When Cu substituting for Al at the metastable Σ5 (310)[001] symmetric tilt grain boundary in θ-CuAl2 (one antisite atom per 0.91 nm², at an Al site 2.8 Å from the boundary plane) is calculated with r2SCAN (remark: not checked against measurements), the segregation energy from substitutional solution in the CuAl2 bulk (negative when the solute is bound) is -0.33 eV.